1. MnFe3Co2 in Cmmm, (010) surface, 17.9 Å film: r2SCAN meta-GGA WF 4.76 eV
2. Mg8Bi in I4/mmm, (100) surface, 4.9 Å film: r2SCAN+SOC WF 3.54 eV
3. rhombohedral Ga2S2Te in R-3m, 2D slab, 2 layers: r2SCAN-L WF 5.33 eV
4. tetragonal Nb4Ru5Zn in P4/mmm, (110) surface, 4.4 Å film: r2SCAN meta-GGA WF 4.50 eV
5. hexagonal TiCoAl in P-62m, (10-10) surface, 19.9 Å film: DFT (PBEsol) WF 4.44 eV
6. orthorhombic ScTa2Ru in Immm, (010) surface, 6.7 Å film: r2SCAN meta-GGA WF 4.45 eV
7. orthorhombic Nb5Fe in Cmmm, (100) surface, 4.5 Å film: r2SCAN meta-GGA WF 4.29 eV
8. hexagonal Y2SnC in P6_3/mmc, (10-10) surface, 15.5 Å film: vdW-DF3-opt1 WF 3.25 eV
9. Rh3NiAl6 in P3m1, (11-20) surface, 8.2 Å film: HSE06 hybrid DFT WF 4.63 eV
10. Ta3WRu2 in Imma, (001) surface, 6.7 Å film: r2SCAN meta-GGA WF 4.75 eV
11. rhombohedral Au2GeSb in R-3m, (11-20) surface, 7.9 Å film: HISS WF 4.82 eV
12. tetragonal IrNi3 in P4/mmm, (110) surface, 11.0 Å film: DFT-LDA WF 5.48 eV
13. tetragonal Hf2SiAsTe2 in P-4m2, 2D slab, 2 layers: rVV10 WF 4.59 eV
14. HfTaS3Se, Nb atom occupying a Ta lattice site (Nb_{Ta}) in a sheet, 1 in 6: r2SCAN+rVV10 (remark: doubtful) WF 5.19 eV
15. NiCu2Al2, (0001) slab, about 10 Å thick (on the ordered crystal's own axes), with Mg for the outermost Al: r2SCAN meta-GGA (remark: doubtful) WF 4.20 eV
16. hexagonal ScCuIn in P6_3/mmc, (11-20) surface, 4.5 Å film: DFT (PBEsol) WF 4.21 eV
17. tetragonal YZrGe in P4/nmm, (100) surface, 12.4 Å film: r2SCAN+SOC WF 3.52 eV
18. orthorhombic SrLa7 in Immm, (010) surface, 11.4 Å film: r2SCAN+SOC WF 2.90 eV
19. monoclinic Zr3CoBi in P2_1/m, (100) surface, 13.5 Å film: MS-B86bl WF 3.48 eV
20. tetragonal PtNi4Cu4 in I4/mmm, (100) surface, 7.6 Å film: HSE06 hybrid DFT (remark: doubtful) WF 4.19 eV
21. Mg2Pd in I4/mcm, (101) surface, 4.2 Å film: r2SCAN+SOC (remark: doubtful) WF 3.64 eV
22. Ag5Al6 in C2/m, (100) surface, 9.3 Å film: DFT (PBEsol) WF 4.22 eV
23. Mg3YSc3, (0001) film, about 13 Å thick (on the ordered crystal's own axes), with Zn for the outermost Mg: r2SCAN meta-GGA WF 3.39 eV
24. Fe4Al3, (001) slab, about 10 Å thick ({100} on the underlying cubic axes), with Ga for the outermost Al: r2SCAN meta-GGA WF 4.05 eV